HSE06 hybrid DFT run on In2MnZr2S6 (C2/m) (remark: not the ground state) finished: cell volume per atom = 24.4 Å3/atom
r2SCAN meta-GGA run on TiPt4Se5Te5 (P3m1) finished: electronic density of states near the Fermi level (within about 0.4 eV) = 0.368 states/eV per atom, spin polarization near EF = 9.23 %, largest local spin magnetic moment μ_spin = 0.149 μB
HSE06 hybrid DFT run on thortveitite-type calcium pyroarsenate (C2/m), (110)-oriented surface, 11.1 Å thin film (remark: doubtful: the cells may differ in a second way, such as a distortion that only some of them made, so their differences needn't come from the stated change) finished: surface energy = 0.51 J/m2
r2SCAN meta-GGA run on ScNi4Au (F-43m), neutral Ni antisite on the Au site, supercell size: 24 atoms finished: electronic density of states near the Fermi level (within about 0.4 eV) = 0.969 states/eV per atom, spin polarization near EF = -47.86 %, total magnetic moment per cell = 6.255 μB, largest local spin magnetic moment μ_spin = 0.910 μB
DFT (PBEsol) run on Co8Fe5RuNi2 (Fmm2) (remark: doubtful) finished: enthalpy of mixing ΔH_mix from the P-4m2 end members Co4Fe3Ni and Co4Ru3Ni = 18.68 meV per atom
DFT (PBEsol) run on ScTa4Fe5 (P4/mmm), (101)-oriented surface, 8.9 Å thin film finished: average nearest-neighbor distance = 2.491 Å, film thickness t from the outermost nuclear positions = 8.273 Å, shortest interatomic distance = 2.400 Å
HSE06 hybrid DFT run on Ca3Zn2As4 (C2/m), (010)-oriented surface, 6.2 Å thin film (remark: doubtful: the gap is so narrow that the bands may be crossed or inverted) finished: theoretical bandgap energy = 0.07 eV
SG4 run on MgCd2STe2 (P3m1), (11-20)-oriented surface, 6.6 Å thin film finished: electron affinity (EA) = 3.65 eV
PBEsol+DMFT run on CsVSSe2 (P-1), (010)-oriented surface, 13.1 Å thin film finished: maximum PM-phase persistent d-shell moment = 1.331 μB, largest instantaneous d-shell magnetic moment = 2.118 μB
HSE06+SOC run on chalcopyrite silver aluminium telluride, Be on the Ag site, sublattice concentration 1/10 (remark: doubtful: the cells may be in different spin or electronic states, so their differences needn't come from the stated change) finished: theoretical largest Eg near the Fermi energy = 1.603 eV; vs experimental value: undoped AgAlTe2 (chalcopyrite, I-42d): band gap 2.27 eV (300 K)
DFT (PBEsol) run on V5Mn6Si (Cmmm), (010)-oriented surface, 12.0 Å thin film (remark: doubtful) finished: average nearest-neighbor distance = 2.401 Å, film thickness t from the outermost nuclear positions = 10.10 Å, shortest interatomic distance = 2.362 Å
r2SCAN meta-GGA run on FeGe2 (I4/mcm), Sc substituting for Ge, 1 in 16 finished: unit-cell parameter a = 5.956 Å, c lattice constant = 4.932 Å, mean dopant-site bond length (CN = 15) = 2.925 Å, volume change per atom = 1.562 %
HSE06 hybrid DFT run on InGa2Al3P6 (C2), (100)-oriented surface, 11.7 Å thin film finished: average nearest-neighbor distance = 2.360 Å, film thickness t from the outermost nuclear positions = 10.45 Å, shortest interatomic distance = 2.328 Å
MACE-MPA-0 (machine-learned potential) run on Ba5Mg4In4 (P-1), neutral Ba-site vacancy (4-fold site), pure-element reservoirs, 26-atom supercell finished: defect formation enthalpy ΔHf = 0.61 eV
MS1 run on SiBiTe3 (R-3), sheet, 3 layers finished: electron affinity (EA) = 3.90 eV
DFT-LDA run on BaAl2Se4 (Cccm) finished: CBM effective mass = 0.52 m0
PET-OMAD-S (machine-learned potential) run on Pt4Au (I4/m), (110)-oriented surface, 13.3 Å thin film finished: surface energy = 2.15 J/m2
DFT (PBEsol) run on Ti2ZnAl3, (100) film, about 8 Å thick (on the ordered crystal's own axes), with In for the outermost Al finished: electronic density of states near the Fermi level (within about 0.2 eV) = 0.670 states/eV per atom
DFT-LDA run on InSiTe3 (P-31m), Cu on the In site, sublattice concentration 1/6 (remark: doubtful: it includes the strain energy of another functional's geometry) finished: energy of substitution = 1.54 eV
DFT (PBEsol) run on Zr2PdNi3In2 (P-4m2), neutral Zr antisite on the In site, pure-element reservoirs, 32-atom supercell finished: defect formation enthalpy ΔHf = 0.38 eV
HSE03 run on Ni2Al5 (C2/c), (001)-oriented surface, 13.2 Å thin film finished: E_vac − EF = 4.44 eV
r2SCAN meta-GGA run on Ti5Sb3 (P63/mcm) finished: electronic density of states near the Fermi level (within about 0.4 eV) = 0.752 states/eV per atom, spin polarization near EF = 13.18 %, largest local spin magnetic moment μ_spin = 0.526 μB
PET-MAD-S 1.6 (machine-learned potential) run on Fr2PtCl6 (Fm-3m), Br on the Cl site, sublattice concentration 1/24 finished: energy of substitution = 0.30 eV
HSE06 hybrid DFT run on Ti6Al2C (Fm-3m), (111) surface, 14.1 Å film (remark: doubtful: it includes the strain energy of another functional's geometry) finished: surface energy = 1.84 J/m2